Computed values

Calculations on AsB2Sb (#115) ((001)-plane biaxial strain: +2%) with HSE06 yield a calculated electronic band gap of 1.23 eV.
With PBEsol, we obtain for HfO8Sn3 (#10) (lattice fixed to that of HfTi3O8) a calculated electronic band gap of 2.94 eV.
Calculations on Bi8SSe3 (#156) with MS2 yield a calculated electronic band gap of 0.00 eV.
Calculations on Al3N8Sc5 (#166) (-4.5% uniaxial deformation along [1-100], cell otherwise fixed) with r²SCAN yield a calculated electronic band gap of 0.66 eV.